DFT results

Within r2SCAN+D4, C₂H₁₂Ga₂N₂ in P2₁/c, #14 (P = 1 GPa) (remark: doubtful) is found to have a harmonic mean of the directional hole effective masses of 2.604 m_e.
Within DFT (LDA), CHBr₃ in P6₃, #173 (P = 8 GPa) (remark: doubtful) is found to have a harmonic mean of the directional hole effective masses of 1.556 m_e.
Within DFT-PBEsol, Cs2CuBrCl6 in I4/mmm (+1.5% shear strain between [001] and [100]) (remark: doubtful) is found to have a harmonic mean of the directional hole effective masses of 0.437 m_e.
KCsTeSe in P3m1, #156 was studied in PBEsol+D3(BJ), where its harmonic mean of the directional hole effective masses equals 1.851 m_e.
lanthanum yttrium oxide in R-3, #148 (-0.75% biaxial strain parallel to (11-20)) was studied in DFT-HSE06 (remark: doubtful), where its harmonic mean of the directional hole effective masses equals 1.403 m_e.
Within DFT-PBEsol, tetragonal zircon BiVO4 in I41/amd is found to have a harmonic mean of the directional hole effective masses of 0.756 m_e.
ScBr2I in C2/m (-1.2% biaxial strain in the (001) plane) was studied in r2SCAN+D3(BJ), where its harmonic mean of the directional hole effective masses equals 0.744 m_e, its ΔE vs. the undeformed cell equals 1.642 meV per atom and its mean in-plane stress σ∥ (positive = tensile) equals -0.611 GPa.
ZrSn2S6 in P-31m was studied in vdW-DF, where its harmonic mean of the directional hole effective masses equals 0.710 m_e.
Within DFT-PBEsol, Ba2Si3O8 in C2/m is found to have a harmonic mean of the directional hole effective masses of 2.626 m_e.
C₃BrN in P2₁/m, #11 (P = 3 GPa) was studied in r2SCAN+D3(BJ) (remark: doubtful), where its harmonic mean of the directional hole effective masses equals 1.063 m_e.
Na2Li4UO6 in P-3m1 was studied in DFT-PBEsol, where its harmonic mean of the directional hole effective masses equals 3.177 m_e.
cotunnite (lead chloride) (applied [010]–[100] shear of +1.5%) was studied in DFT-r2SCAN, where its harmonic mean of the directional hole effective masses equals 1.915 m_e, its ΔE vs. the undeformed cell equals 0.428 meV per atom and its shear stress component equals 0.342 GPa.